## LaYO3 (space group P3m1, trigonal), [0001] axis strained uniaxially by -1%
GGA-PBEsol results
average Poisson strain: 0.263 %